Relaxed structures from a DFT study of these cases:
- an O vacancy with added Cl near the interface of SiO2 on Si0.75Ge0.25(001) strained to Si
- an O vacancy near the interface of SiO2 on Si0.75Ge0.25(001) strained to Si

They can include metastable forms and reference structures, such as a clean host or a free molecule. Learned potentials proposed many of the starting structures, and made any amorphous part.

A periodic cell (ClGe20H6O68Si113, net moment 1 μB), relaxed in r2SCAN:
208
Lattice="10.8886 0 0 0 10.8886 0 0.5327 0.1803 30.2467" pbc="T T T"
O 2.837 8.175 0.145
O 8.35 2.686 0.242
Si 4.431 4.09 0.639
Si 1.681 7.079 0.591
Si 3.957 9.298 0.621
Si 1.303 1.263 0.71
Si 7.475 7.356 0.749
Si 9.166 9.08 0.738
Si 7.273 1.543 0.759
Si 9.465 3.756 0.829
Si 2.836 5.392 1.839
Si 5.603 8.181 1.931
Si 2.848 0.017 1.963
Si 8.343 5.502 1.955
Si 0.118 8.18 1.959
Si 5.707 2.744 2.053
Si 8.315 10.826 2.088
Si 0.068 2.588 2.176
Si 4.227 6.753 3.25
Si 4.235 1.379 3.318
Si 1.523 4.05 3.312
Si 1.491 9.53 3.335
Si 7.025 4.129 3.389
Si 9.72 6.782 3.365
Si 6.872 9.528 3.398
Si 9.634 1.254 3.513
Si 2.891 8.147 4.644
Si 2.896 2.735 4.701
Ge 5.557 5.423 4.732
Si 8.316 8.162 4.699
Si 8.331 2.732 4.772
Ge 0.158 5.387 4.75
Ge 0.144 10.795 4.833
Ge 5.526 10.885 4.779
Ge 1.538 1.371 6.141
Si 4.214 4.052 6.142
Ge 1.554 6.809 6.118
Ge 6.964 6.816 6.135
Si 4.172 9.475 6.131
Ge 6.946 1.387 6.163
Si 9.682 4.035 6.17
Si 9.627 9.451 6.18
Si 0.144 2.699 7.548
Si 5.564 2.729 7.541
Si 2.889 5.416 7.52
Si 8.321 5.404 7.511
Si 0.132 8.125 7.52
Si 5.562 8.169 7.517
Si 2.86 10.846 7.522
Si 8.306 10.862 7.531
Si 4.201 1.35 8.863
Si 9.649 1.344 8.902
Si 1.541 4.037 8.878
Si 6.965 4.058 8.888
Si 4.216 6.802 8.889
Si 9.672 6.761 8.873
Si 1.489 9.489 8.877
Si 6.932 9.513 8.883
Si 8.316 8.142 10.204
Si 2.891 2.698 10.265
Si 8.314 2.72 10.281
Ge 5.578 5.411 10.27
Ge 11.035 5.371 10.253
Si 2.861 8.169 10.257
Ge 10.999 10.832 10.283
Ge 5.535 10.88 10.266
Si 9.607 9.448 11.646
Ge 1.533 1.329 11.677
Ge 6.902 1.391 11.694
Si 4.229 4.035 11.674
Si 9.691 4.03 11.681
Ge 1.524 6.771 11.666
Ge 6.98 6.817 11.66
Si 4.163 9.534 11.671
Si 2.921 5.398 13.048
Si 8.363 5.424 13.023
Si 10.953 8.084 13.013
Si 5.562 8.21 12.98
Si 8.227 10.797 12.984
Si 11.045 2.672 13.058
Si 5.538 2.752 13.149
Si 2.84 10.845 13.133
Si 9.619 1.226 14.274
Si 4.298 6.827 14.347
Si 1.564 4.038 14.396
Si 7.036 4.119 14.415
Si 1.429 9.364 14.379
Si 6.867 9.511 14.423
Si 4.147 1.387 14.526
Si 9.623 6.79 14.472
Si 8.377 2.654 15.658
Si 2.868 8.056 15.727
Si 10.889 10.686 15.663
Ge 11.051 5.371 15.766
Ge 5.875 5.729 15.76
Si 8.27 8.222 15.808
Si 3.027 2.951 15.926
Ge 5.529 10.902 15.873
O 1.061 0.86 16.32
Si 4.343 4.53 16.922
Si 10.07 3.594 16.975
Si 7.198 1.237 17.081
Si 1.551 6.707 17.126
Si 3.95 9.578 17.107
Si 9.304 9.807 17.163
Si 0.824 1.998 17.448
O 2.34 2.593 17.424
Ge 6.929 7.167 17.486
O 8.274 0.118 17.569
H 2.976 10.478 17.782
O 0.639 7.782 17.949
O 5.019 4.045 18.331
H 9.635 3.992 18.324
O 6.732 2.047 18.417
Si 5.346 8.555 18.625
Cl 2.324 5.618 18.73
O 9.535 9.132 18.654
O 0.335 1.23 18.787
Si 6.3 3.443 19.101
Si 10.421 7.854 19.12
O 7.557 4.476 19.152
O 9.569 6.465 19.182
Si 7.995 6.035 19.376
O 5.953 9.846 19.46
O 4.792 7.523 19.787
Si 10.928 1.249 20.371
O 5.819 3.162 20.601
O 11.092 8.186 20.554
O 9.336 1.162 20.719
O 0.653 2.621 20.933
O 4.683 0.809 21
O 7.74 6.338 20.965
Si 5.654 10.411 20.956
O 0.728 10.801 20.993
O 3.249 2.964 21.258
Si 4.578 7.675 21.392
Si 4.72 2.36 21.465
Si 10.972 9.436 21.584
O 7.057 10.865 21.591
O 1.583 4.952 21.719
O 3.059 7.244 21.742
Si 8.617 0.222 21.841
Si 1.779 3.332 21.838
O 4.916 9.217 21.78
O 9.389 9.686 21.855
O 5.547 6.705 22.239
Si 7.039 6.123 22.416
Si 2.367 6.058 22.599
O 7.009 4.562 22.87
O 5.233 2.534 22.993
O 0.83 9.106 22.965
O 8.779 0.926 23.279
O 1.544 2.771 23.331
O 3.529 5.226 23.359
O 7.762 6.971 23.593
O 1.41 6.685 23.734
Si 6.238 3.497 23.829
H 2.001 3.179 24.074
Si 0.71 8.065 24.191
O 10.067 7.745 24.51
Si 8.121 1.187 24.722
O 7.249 2.549 24.655
O 5.384 4.343 24.916
Si 3.961 5.095 24.901
Si 8.624 7.217 24.94
O 7.204 10.79 25.143
O 2.784 4.178 25.549
O 1.403 8.686 25.491
O 4.072 6.55 25.579
O 8.751 5.807 25.744
O 9.345 1.416 25.753
O 7.987 8.361 25.904
O 5.464 8.811 25.949
Si 6.906 9.545 26.148
H 2.891 10.626 26.133
O 0.779 2.677 26.389
Si 4.565 7.651 26.662
Si 2.185 9.46 26.673
Si 2.055 3.553 26.849
Si 10.175 2.224 26.872
O 9.374 3.599 27.209
Si 8.988 5.178 27.218
O 3.268 8.396 27.286
O 3.13 2.603 27.588
O 6.947 10.175 27.647
O 5.293 4.152 27.658
O 1.648 4.78 27.808
O 5.421 6.834 27.78
O 1.12 9.964 27.786
O 10.198 6.02 27.925
O 5.394 1.442 27.965
O 10.367 1.187 28.109
O 7.618 5.348 28.051
Si 4.586 2.811 28.254
Si 6.038 5.439 28.336
Si 6.173 0.225 28.715
Si 0.598 5.523 28.782
Si 11.04 10.764 28.803
O 9.934 9.736 29.406
O 1.397 6.728 29.504
O 5.118 10.188 29.526
H 7.725 7.307 29.56
O 7.241 0.924 29.698
O 4.444 3.1 29.843
O 10.939 4.442 29.842
O 5.792 5.349 29.943
H 2.36 2.392 29.971
O 0.971 0.334 30.114

A periodic cell (ClGe20H6O68Si113, charge +1), relaxed in r2SCAN:
208
Lattice="10.8886 0 0 0 10.8886 0 0.5327 0.1803 30.2467" pbc="T T T"
O 8.341 2.705 0.242
O 2.827 8.193 0.151
Si 4.409 4.112 0.629
Si 1.67 7.098 0.589
Si 3.948 9.316 0.623
Si 1.29 1.273 0.703
Si 7.46 7.372 0.749
Si 9.15 9.096 0.737
Si 7.262 1.562 0.752
Si 9.456 3.774 0.828
Si 2.822 5.412 1.84
Si 5.591 8.199 1.933
Si 2.837 0.035 1.961
Si 5.692 2.764 2.041
Si 8.331 5.519 1.954
Si 0.104 8.198 1.955
Si 8.301 10.844 2.084
Si 0.06 2.605 2.171
Si 4.215 6.771 3.249
Si 4.226 1.398 3.312
Si 1.512 4.067 3.31
Si 1.48 9.548 3.33
Si 7.01 4.145 3.383
Si 9.71 6.8 3.362
Si 6.862 9.546 3.397
Si 9.624 1.271 3.507
Si 2.88 8.167 4.64
Si 2.887 2.754 4.697
Ge 0.147 5.405 4.747
Ge 5.544 5.439 4.729
Si 8.307 8.18 4.695
Si 8.321 2.75 4.765
Ge 0.134 10.813 4.828
Ge 5.516 10.905 4.776
Ge 1.53 1.388 6.134
Si 4.202 4.07 6.14
Ge 1.544 6.829 6.114
Ge 6.955 6.832 6.129
Si 4.163 9.494 6.126
Ge 6.939 1.404 6.16
Si 9.671 4.053 6.165
Si 9.62 9.468 6.175
Si 0.135 2.716 7.539
Si 5.556 2.749 7.536
Si 2.877 5.438 7.519
Si 8.311 5.422 7.506
Si 11.012 8.145 7.517
Si 5.553 8.186 7.51
Si 2.852 10.866 7.516
Si 8.301 10.878 7.526
Si 4.193 1.37 8.857
Si 9.645 1.359 8.896
Si 1.524 4.059 8.872
Si 6.958 4.075 8.885
Si 4.211 6.821 8.886
Si 9.659 6.783 8.867
Si 1.484 9.508 8.873
Si 6.927 9.527 8.876
Ge 11.011 5.387 10.249
Si 8.304 8.159 10.205
Si 2.886 2.728 10.253
Si 8.306 2.731 10.273
Ge 5.577 5.432 10.27
Si 2.86 8.189 10.251
Ge 5.535 10.899 10.253
Ge 10.997 10.851 10.281
Ge 1.517 6.784 11.644
Si 9.599 9.469 11.638
Ge 1.532 1.364 11.664
Ge 6.902 1.401 11.691
Si 9.667 4.043 11.681
Si 4.229 4.054 11.67
Ge 6.975 6.83 11.674
Si 4.176 9.551 11.659
Si 11.03 2.694 13.047
Si 2.915 5.42 13.033
Si 8.338 5.417 13.049
Si 10.946 8.092 12.986
Si 5.569 8.239 12.993
Si 8.226 10.813 12.992
Si 5.542 2.77 13.144
Si 2.864 10.886 13.099
Si 9.602 1.27 14.274
Si 4.267 6.866 14.34
Si 1.426 9.426 14.29
Si 1.558 4.058 14.375
Si 6.88 9.527 14.447
Si 4.191 1.382 14.526
Si 6.997 4.125 14.469
Si 9.627 6.793 14.452
Si 10.911 10.722 15.594
Si 8.364 2.655 15.717
Si 2.856 8.183 15.667
Ge 11.039 5.37 15.765
Ge 5.829 5.792 15.797
Si 8.277 8.19 15.798
Si 2.986 2.906 15.886
Ge 5.572 10.926 15.932
O 1.079 0.872 16.303
Si 4.457 4.354 16.901
Si 10.081 3.599 17.001
Si 1.602 6.748 16.998
Si 3.964 9.607 17.13
Si 9.419 9.725 17.093
Si 7.313 1.159 17.187
O 2.329 2.612 17.412
Si 0.819 1.986 17.452
Ge 6.958 7.172 17.528
O 8.376 10.883 17.577
H 3 10.506 17.821
O 5.249 3.685 18.127
Cl 3.025 5.52 18.192
O 0.976 7.43 18.316
H 9.697 4.012 18.36
O 9.838 9.019 18.514
O 7.017 1.9 18.614
Si 5.367 8.573 18.644
O 0.333 1.202 18.775
Si 6.461 3.32 19.136
O 7.62 4.455 19.167
O 9.602 6.434 19.235
Si 10.557 7.751 19.214
Si 8.025 6.018 19.416
O 5.963 9.878 19.455
O 4.814 7.548 19.805
Si 10.938 1.268 20.368
O 5.822 3.195 20.588
O 9.351 1.215 20.731
O 11.068 8.181 20.677
O 0.684 2.659 20.858
O 4.674 0.845 20.966
O 7.724 6.334 20.983
Si 5.66 10.457 20.951
O 0.725 10.821 21.003
O 3.26 3.016 21.214
Si 4.588 7.718 21.413
Si 4.715 2.39 21.453
O 1.608 5.021 21.604
Si 10.954 9.482 21.646
O 7.056 10.941 21.572
O 3.057 7.309 21.728
Si 1.785 3.399 21.775
O 4.939 9.26 21.782
Si 8.612 0.29 21.854
O 9.368 9.746 21.869
O 5.538 6.734 22.258
Si 7.024 6.134 22.443
Si 2.343 6.111 22.555
O 6.986 4.571 22.879
O 5.213 2.553 22.982
O 0.802 9.195 23.039
O 8.755 0.997 23.287
O 1.513 2.869 23.269
O 3.48 5.271 23.34
O 7.75 6.982 23.608
O 1.347 6.72 23.659
Si 6.203 3.514 23.843
H 1.951 3.269 24.029
Si 0.684 8.086 24.209
O 10.04 7.772 24.519
Si 8.091 1.216 24.74
O 7.198 2.566 24.683
O 5.332 4.374 24.899
Si 3.912 5.133 24.886
Si 8.606 7.232 24.961
O 7.192 10.8 25.13
O 2.735 4.21 25.522
O 1.399 8.628 25.528
O 4.031 6.584 25.569
O 9.311 1.441 25.771
O 8.74 5.82 25.756
O 7.964 8.373 25.92
O 5.444 8.829 25.934
Si 6.884 9.563 26.146
H 2.849 10.622 26.106
O 0.756 2.693 26.379
Si 4.549 7.672 26.656
Si 2.168 9.459 26.684
Si 2.03 3.575 26.834
Si 10.158 2.243 26.883
O 9.365 3.619 27.229
Si 8.976 5.197 27.234
O 3.27 8.423 27.309
O 3.117 2.632 27.561
O 5.287 4.168 27.65
O 6.923 10.199 27.64
O 1.627 4.798 27.799
O 5.414 6.847 27.758
O 1.103 9.973 27.79
O 10.183 6.045 27.936
O 5.37 1.461 27.967
O 10.361 1.203 28.115
O 7.606 5.366 28.065
Si 4.566 2.834 28.244
Si 6.024 5.456 28.33
Si 6.156 0.248 28.713
Si 0.588 5.543 28.782
Si 11.025 10.775 28.807
O 9.913 9.749 29.405
O 1.394 6.745 29.502
O 5.109 10.207 29.532
H 7.707 7.323 29.561
O 7.229 0.946 29.691
O 4.412 3.129 29.833
O 10.936 4.463 29.848
O 5.765 5.375 29.937
H 2.341 2.39 29.951
O 0.951 0.336 30.125

A periodic cell (ClGe20H6O68Si113, charge +1), relaxed in HSE06:
208
Lattice="10.8886 0 0 0 10.8886 0 0.5327 0.1803 30.2467" pbc="T T T"
O 2.832 8.185 0.18
O 8.335 2.705 0.275
Si 4.416 4.117 0.641
Si 1.676 7.09 0.612
Si 3.95 9.309 0.647
Si 1.293 1.263 0.719
Si 7.259 1.559 0.773
Si 7.47 7.37 0.78
Si 9.159 9.098 0.758
Si 9.453 3.771 0.854
Si 2.833 5.413 1.86
Si 2.83 0.022 1.981
Si 8.331 5.515 1.981
Si 0.107 8.191 1.972
Si 5.595 8.194 1.953
Si 5.687 2.76 2.054
Si 8.301 10.842 2.1
Si 0.063 2.597 2.183
Si 4.22 1.394 3.322
Si 1.516 4.062 3.318
Si 4.217 6.77 3.266
Si 1.479 9.538 3.348
Si 7.006 4.139 3.397
Si 9.71 6.798 3.378
Si 6.864 9.543 3.409
Si 9.623 1.269 3.52
Si 2.886 2.75 4.706
Ge 5.543 5.435 4.742
Si 2.881 8.162 4.653
Si 8.307 8.178 4.704
Si 8.319 2.748 4.773
Ge 0.15 5.399 4.754
Ge 0.131 10.807 4.838
Ge 5.514 10.903 4.783
Ge 1.527 1.386 6.142
Si 4.199 4.066 6.149
Ge 1.543 6.824 6.122
Ge 6.954 6.83 6.138
Si 4.161 9.491 6.134
Ge 6.936 1.401 6.166
Si 9.669 4.049 6.17
Si 9.615 9.465 6.185
Si 5.553 2.747 7.54
Si 11.019 2.714 7.544
Si 2.875 5.433 7.525
Si 8.311 5.418 7.509
Si 11.009 8.141 7.521
Si 5.55 8.185 7.515
Si 2.85 10.862 7.521
Si 8.297 10.874 7.53
Si 4.189 1.369 8.857
Si 9.639 1.358 8.897
Si 1.52 4.056 8.873
Si 6.957 4.072 8.884
Si 4.206 6.819 8.887
Si 9.654 6.781 8.867
Si 1.48 9.504 8.871
Si 6.923 9.525 8.877
Si 2.882 2.726 10.248
Ge 11.008 5.387 10.247
Si 2.854 8.188 10.248
Si 8.3 8.156 10.2
Si 8.301 2.728 10.271
Ge 5.574 5.43 10.265
Ge 10.992 10.848 10.276
Ge 5.532 10.899 10.252
Ge 1.512 6.785 11.644
Si 9.593 9.466 11.631
Ge 1.529 1.361 11.657
Ge 6.897 1.401 11.692
Si 9.661 4.042 11.674
Si 4.224 4.051 11.662
Ge 6.97 6.829 11.668
Si 4.168 9.549 11.652
Si 11.024 2.693 13.033
Si 2.914 5.417 13.023
Si 8.331 5.414 13.038
Si 10.938 8.096 12.982
Si 5.558 8.237 12.982
Si 8.224 10.807 12.985
Si 5.531 2.769 13.139
Si 2.859 10.883 13.091
Si 9.602 1.269 14.259
Si 4.26 6.863 14.329
Si 1.421 9.43 14.285
Si 1.553 4.054 14.356
Si 9.614 6.793 14.439
Si 6.87 9.522 14.432
Si 4.181 1.378 14.517
Si 6.988 4.125 14.455
Si 10.903 10.725 15.584
Si 8.357 2.65 15.688
Ge 11.032 5.367 15.736
Si 2.851 8.181 15.653
Ge 5.827 5.795 15.785
Si 8.255 8.182 15.784
Si 2.97 2.902 15.871
Ge 5.566 10.919 15.916
O 1.059 0.857 16.325
Si 4.446 4.352 16.881
Si 10.066 3.6 16.968
Si 1.595 6.741 16.978
Si 3.961 9.6 17.118
Si 9.4 9.72 17.063
Si 7.307 1.159 17.16
Si 0.802 1.996 17.446
O 2.308 2.622 17.391
Ge 6.948 7.169 17.529
O 8.368 10.883 17.548
H 2.996 10.5 17.802
O 5.241 3.698 18.11
Cl 3.019 5.522 18.158
H 9.668 4.033 18.316
O 0.963 7.412 18.296
O 9.83 9.004 18.47
O 7.007 1.911 18.576
Si 5.352 8.571 18.644
O 11.208 1.252 18.789
Si 6.447 3.32 19.117
O 7.606 4.453 19.165
O 9.591 6.436 19.231
Si 10.547 7.75 19.189
Si 8.02 6.011 19.419
O 5.94 9.876 19.453
O 4.799 7.551 19.805
Si 10.928 1.288 20.381
O 5.8 3.179 20.563
O 11.062 8.2 20.642
O 9.345 1.23 20.749
O 0.673 2.667 20.893
Si 5.651 10.451 20.949
O 4.664 0.836 20.973
O 7.731 6.319 20.987
O 0.715 10.831 20.989
O 3.25 3.006 21.232
Si 4.707 2.382 21.449
Si 4.59 7.715 21.414
O 1.611 5.017 21.634
Si 10.946 9.49 21.621
O 7.052 10.933 21.555
O 3.066 7.3 21.737
Si 1.783 3.397 21.803
O 4.938 9.256 21.783
O 9.363 9.748 21.847
Si 8.603 0.287 21.853
O 5.553 6.742 22.252
Si 7.032 6.132 22.448
Si 2.345 6.115 22.573
O 6.974 4.574 22.888
O 5.222 2.548 22.967
O 0.79 9.197 23.012
O 8.736 0.969 23.295
O 1.518 2.866 23.295
O 3.478 5.28 23.363
O 7.766 6.971 23.612
O 1.348 6.739 23.663
Si 6.197 3.507 23.84
H 1.944 3.272 24.055
Si 0.682 8.108 24.2
O 10.045 7.792 24.527
Si 8.085 1.214 24.746
O 7.195 2.561 24.674
O 5.316 4.344 24.903
Si 3.911 5.126 24.903
Si 8.615 7.241 24.966
O 7.186 10.809 25.162
O 2.725 4.221 25.543
O 1.405 8.675 25.501
O 4.054 6.572 25.584
O 9.313 1.457 25.761
O 8.761 5.838 25.769
O 7.961 8.382 25.914
O 5.445 8.825 25.963
H 2.863 10.637 26.142
Si 6.882 9.565 26.167
O 0.76 2.689 26.4
Si 4.548 7.665 26.673
Si 2.167 9.466 26.686
Si 10.156 2.243 26.884
Si 2.03 3.574 26.853
O 9.368 3.623 27.228
Si 8.985 5.201 27.242
O 3.255 8.411 27.299
O 3.128 2.639 27.571
O 5.307 4.159 27.666
O 6.915 10.196 27.662
O 1.622 4.784 27.828
O 5.402 6.839 27.781
O 1.093 9.964 27.789
O 5.365 1.458 28.001
O 10.189 6.036 27.957
O 10.347 1.188 28.104
O 7.61 5.378 28.061
Si 4.571 2.837 28.262
Si 6.031 5.454 28.343
Si 6.154 0.245 28.739
Si 0.588 5.534 28.808
Si 11.022 10.772 28.807
O 9.923 9.749 29.428
O 1.401 6.727 29.53
H 7.723 7.312 29.594
O 5.116 10.206 29.565
O 7.227 0.944 29.714
O 4.404 3.147 29.844
O 10.926 4.466 29.877
O 5.781 5.369 29.948
H 2.378 2.384 29.991
O 0.957 0.351 30.111

A periodic cell (ClGe20H6O68Si113, net moment 1 μB), relaxed in HSE06:
208
Lattice="10.8886 0 0 0 10.8886 0 0.5327 0.1803 30.2467" pbc="T T T"
O 2.818 8.198 0.176
O 8.32 2.716 0.269
Si 4.41 4.124 0.641
Si 1.665 7.1 0.612
Si 3.935 9.321 0.648
Si 1.285 1.276 0.718
Si 7.247 1.569 0.774
Si 7.458 7.386 0.778
Si 9.151 9.112 0.757
Si 9.439 3.782 0.85
Si 2.822 5.422 1.858
Si 2.818 0.035 1.984
Si 8.317 5.527 1.978
Si 0.096 8.201 1.973
Si 5.582 8.207 1.952
Si 5.675 2.77 2.058
Si 8.29 10.854 2.101
Si 0.046 2.606 2.18
Si 4.205 1.407 3.327
Si 1.501 4.073 3.316
Si 4.203 6.784 3.267
Si 1.464 9.552 3.35
Si 6.991 4.154 3.398
Si 9.694 6.81 3.378
Si 6.85 9.556 3.411
Si 9.607 1.284 3.523
Si 2.869 2.765 4.709
Ge 5.527 5.45 4.745
Si 2.865 8.177 4.655
Si 8.291 8.191 4.707
Si 8.303 2.762 4.777
Ge 0.134 5.412 4.754
Ge 0.116 10.822 4.841
Ge 5.5 10.916 4.787
Ge 1.51 1.401 6.147
Ge 1.522 6.84 6.123
Ge 6.936 6.846 6.143
Si 4.144 9.507 6.138
Ge 6.919 1.418 6.173
Si 4.179 4.084 6.153
Si 9.652 4.065 6.174
Si 9.598 9.48 6.186
Si 11 2.73 7.549
Si 5.534 2.764 7.544
Si 8.292 5.433 7.515
Si 2.852 5.453 7.527
Si 5.531 8.201 7.521
Si 10.989 8.158 7.525
Si 2.834 10.879 7.528
Si 8.281 10.888 7.534
Si 4.17 1.39 8.865
Si 9.621 1.373 8.902
Si 1.497 4.078 8.877
Si 6.934 4.089 8.892
Si 4.181 6.839 8.891
Si 9.633 6.799 8.873
Si 1.462 9.521 8.877
Si 6.904 9.543 8.882
Si 8.275 8.17 10.209
Si 8.278 2.74 10.277
Si 2.862 2.753 10.254
Ge 5.542 5.446 10.268
Ge 10.982 5.407 10.255
Si 2.834 8.209 10.26
Ge 5.516 10.919 10.257
Ge 10.977 10.867 10.284
Si 9.573 9.483 11.632
Ge 1.515 1.388 11.661
Ge 6.872 1.421 11.708
Si 4.2 4.072 11.682
Si 9.63 4.058 11.678
Ge 1.493 6.799 11.652
Ge 6.932 6.845 11.673
Si 4.153 9.577 11.661
Si 11.012 2.726 13.033
Si 2.894 5.444 13.045
Si 8.271 5.408 13.037
Si 10.916 8.115 12.981
Si 5.529 8.255 12.996
Si 8.205 10.823 12.991
Si 2.861 10.929 13.099
Si 5.507 2.789 13.163
Si 9.579 1.305 14.25
Si 1.422 9.464 14.252
Si 1.528 4.082 14.374
Si 9.565 6.791 14.397
Si 4.219 6.911 14.359
Si 6.844 9.546 14.444
Si 6.934 4.147 14.505
Si 4.16 1.43 14.573
Si 10.888 10.738 15.526
Si 8.318 2.642 15.71
Ge 10.991 5.417 15.705
Si 2.775 8.197 15.672
Ge 5.714 5.791 15.836
Si 8.223 8.159 15.753
Si 2.961 2.995 15.931
Ge 5.563 10.946 15.958
O 1.024 0.832 16.339
Si 10.051 3.624 16.918
Si 1.688 6.602 16.955
Si 9.452 9.646 16.987
Si 4.428 4.359 17.084
Si 3.947 9.594 17.117
Si 7.373 1.099 17.225
Si 0.755 2 17.421
O 2.257 2.615 17.405
Ge 6.941 7.15 17.514
O 8.421 10.785 17.546
O 5.583 3.436 17.775
H 3.019 10.5 17.846
H 9.676 4.041 18.278
O 10.04 8.896 18.315
O 1.115 7.146 18.389
Si 5.368 8.573 18.628
O 7.21 1.806 18.7
Cl 3.452 5.133 18.746
O 11.141 1.29 18.779
Si 6.552 3.241 19.048
Si 10.665 7.645 19.128
O 7.65 4.426 19.203
O 9.612 6.407 19.214
Si 8.041 5.999 19.392
O 5.97 9.876 19.447
O 4.817 7.585 19.815
Si 10.899 1.294 20.369
O 5.701 3.206 20.402
O 11.093 8.175 20.593
O 9.326 1.232 20.774
O 4.666 0.841 20.918
O 0.643 2.661 20.914
Si 5.651 10.456 20.93
O 0.692 10.823 20.946
O 7.737 6.352 20.957
O 3.216 2.975 21.268
Si 4.698 2.393 21.368
Si 4.596 7.736 21.41
Si 10.934 9.464 21.551
O 7.034 10.936 21.584
O 1.595 5.016 21.652
O 3.077 7.301 21.742
Si 8.597 0.25 21.842
Si 1.754 3.393 21.815
O 4.922 9.282 21.785
O 9.343 9.705 21.766
O 5.568 6.778 22.264
Si 7.05 6.164 22.415
Si 2.349 6.117 22.566
O 5.281 2.562 22.866
O 6.996 4.603 22.855
O 0.754 9.19 22.964
O 8.775 0.871 23.313
O 1.475 2.883 23.316
O 3.482 5.276 23.353
O 7.799 6.987 23.589
O 1.364 6.753 23.667
Si 6.223 3.51 23.774
H 1.923 3.287 24.062
Si 0.688 8.129 24.171
O 7.228 2.558 24.598
O 10.066 7.8 24.561
Si 8.095 1.2 24.728
O 5.325 4.304 24.862
Si 3.933 5.108 24.883
Si 8.622 7.253 24.955
O 7.165 10.828 25.181
O 1.431 8.74 25.446
O 2.743 4.221 25.546
O 4.093 6.55 25.574
O 9.308 1.464 25.759
O 8.75 5.849 25.764
O 7.954 8.393 25.9
O 5.437 8.83 25.968
Si 6.874 9.57 26.168
H 2.897 10.656 26.189
O 0.76 2.701 26.395
Si 4.547 7.657 26.663
Si 2.173 9.476 26.673
Si 2.033 3.583 26.85
Si 10.156 2.251 26.875
O 9.367 3.631 27.22
Si 8.98 5.209 27.233
O 3.237 8.386 27.274
O 3.122 2.644 27.577
O 5.303 4.166 27.659
O 6.907 10.191 27.67
O 1.618 4.792 27.824
O 5.399 6.846 27.786
O 1.083 9.957 27.772
O 10.185 6.045 27.948
O 5.364 1.464 27.993
O 10.351 1.195 28.094
O 7.607 5.381 28.058
Si 4.569 2.843 28.258
Si 6.028 5.459 28.341
Si 6.146 0.249 28.738
Si 0.581 5.541 28.804
Si 11.026 10.777 28.795
O 9.924 9.764 29.427
O 1.391 6.734 29.528
H 7.709 7.33 29.591
O 5.098 10.219 29.562
O 7.215 0.951 29.714
O 4.407 3.152 29.839
O 10.912 4.473 29.869
O 5.779 5.371 29.945
H 2.373 2.41 30.004
O 0.975 0.361 30.087
